{"compound": "H interstitial in amorphous In-Ga-Sn-O (In:Ga:Sn = 4:1:1)", "method": "HISS", "remark": "a learned potential made the glass; not checked against measurements", "between-sample standard deviation of the +1/-1 thermodynamic transition level, with each charge state at its energetically most favorable site and the -1 state restricted to the hydride [eV]": 0.11}
{"compound": "H interstitial in amorphous In-W-O (In:W = 14:1)", "method": "DFT-r2SCAN", "remark": "a learned potential made the glass; not checked against measurements; the RPA puts such levels lower in energy; single trapped electrons weren't searched, and may be lower in hybrids; some of its traps are shallow in r2SCAN, and may ionise in a larger cell", "inter-sample standard deviation of the +1/-1 thermodynamic charge transition level, between the lowest-energy sites of each charge state [eV]": 0.16}